Simulation summary

Calculations on one C atom captured by the N monovacancy in hexagonal Ti2AlN in P63/mmc, no. 194 (C coordinated by 6 Ti) with DFT-r2SCAN yield a shortest C-Ti distance of 2.09 Å and a distance of C from the nearest ideal N site (a vacated one) of 0.00 Å.